Calculations on NaAlI4 (space group I-4) (on the lattice of CuAlI4) with PBEsol (remark: without LO-TO splitting) yield a maximum zone-center phonon frequency (no LO-TO splitting) of 344 cm-1.
Calculations on cubic tetranickel nitride (-2.4% biaxial strain in the (001) plane, other dimensions held) with OFR2 yield an electronic density of states near the Fermi level (within about 0.2 eV) of 1.475 states/eV per atom, a spin polarisation in the vicinity of the Fermi level of -36.85 %, a highest spin magnetic moment among all atomic sites of 0.637 μ_B, an E_strain of 21.84 meV/atom and an average in-plane stress (σ_xx + σ_yy)/2 (tensile > 0) of -15.52 GPa.
With PBEsol, we obtain for Ga3AlPAs3 (space group No. 156) (-1% biaxial strain in the (0001) plane) an E_strain of 2.411 meV/atom and an average in-plane stress (σ_xx + σ_yy)/2 (tensile > 0) of -1.781 GPa.
Calculations on In2Ga2As3Sb (space group No. 160) with r2SCAN (remark: without LO-TO splitting) yield a maximum zone-center phonon frequency (no LO-TO splitting) of 252 cm-1.
Calculations on CoNiAgAl (space group Pmm2) with PET-OMat-S (machine-learned potential) (remark: without LO-TO splitting) yield a maximum zone-center phonon frequency (no LO-TO splitting) of 300 cm-1.
Calculations on In3AlAs2Sb2 (space group No. 35) (-1% uniaxial strain along [010]) with CAM-B3LYP yield a calculated E_g^dir of 2.838 eV.
Calculations on LaCoNiAs2 (space group No. 119) (-2% uniaxial strain along [001]) with optB86b-vdW yield an electronic density of states near the Fermi level (within about 0.2 eV) of 0.885 states/eV per atom, a spin polarisation in the vicinity of the Fermi level of -37.85 %, a highest spin magnetic moment among all atomic sites of 0.410 μ_B, an E_strain of 1.306 meV/atom and a uniaxial tensile stress (negative in compression) of -1.427 GPa.
With HSE06, we obtain for Cs4Sn3PbSb4 (space group P3m1) a calculated electronic band gap of 0.49 eV.
Calculations on Ta2Cr3Mn (space group No. 166) with r2SCAN+rVV10 yield a volume per atom of 13.3 Å³/atom.
Calculations on Sr2Pb (space group Fm-3m) with SCAN yield a calculated E_g^dir of 0.603 eV.
With r2SCAN, we obtain for hcp cadmium a lattice parameter a of 2.977 Å, a unit cell dimension c of 5.721 Å, a theoretical density of 8.504 g/cc, a ⟨d_NN⟩ of 2.977 Å, a minimum first-shell distance around Cd of 2.977 Å and a d_max from Cd to its first coordination shell of 3.337 Å. Experiment gives Cd (P63/mmc) a = 2.973, c = 5.618 Å (hcp, 300 K) and a density of 8.648 g/cm³ (hexagonal).
With evGW@r2SCAN, we obtain for Cd2Ge2AsP3 (space group No. 5) a calculated electronic band gap of 1.42 eV.
Calculations on NaLiTe (space group Pnma) with r2SCAN yield a lowest optical-branch frequency at the BZ center (negative for an imaginary mode) of 55.65 cm-1, an ε_∞ (isotropic average) of 4.785 and a direction-averaged n(0) of 2.188.
With rVV10, we obtain for VSn2S3Se3 (space group No. 146) (+2.4% biaxial strain in the (0001) plane) (remark: without LO-TO splitting) a maximum zone-center phonon frequency (no LO-TO splitting) of 340 cm-1.
Calculations on LuAu2GaS4 (space group I-4) with PET-OMat-S (machine-learned potential) yield a lowest optical-branch frequency at the BZ center (negative for an imaginary mode) of -42.12 cm-1.
With SCAN, we obtain for BaPt2Cu4 (space group I4/mmm) a volume per atom of 15.7 Å³/atom.